Calculated properties

Calculations on Ga on In's site next to N on O's site in bixbyite In2O3 (space group Ia-3) (charge +1, on the In site with 6 O at 2.13 to 2.23 Å) with DFT-r2SCAN (remark: such values missed their lab check, which had only other elements) yield an initial-state In 3d core-level shift ΔEB with respect to the perfect crystal for the atom at 3.0 Å from the defect centre of 0.34 eV, an In 3d binding energy shift from the defect-free crystal in the initial-state approximation, for one atom 3.1 Å from the defect centre (lower value of 2 site types at this distance) of 0.24 eV, an In 3d BE shift vs. defect-free bulk in the initial-state approximation (single atom 3.1 Å from the defect centre, higher-valued of 2 environments at this distance) of 0.66 eV, an average initial-state In 3d core-level shift (CLS, binding-energy scale) from pristine bulk for 2 atoms in the shell 3.7 Å from the defect center, lower in value of the shell's 2 environments of 0.35 eV, an In 3d BE shift vs. defect-free bulk in the initial-state approximation (single atom 3.7 Å from the defect centre, higher-valued of 2 environments at this distance) of 0.66 eV and an initial-state In 3d core-level shift ΔEB with respect to the perfect crystal for the atom at 4.0 Å from the defect centre of 0.36 eV.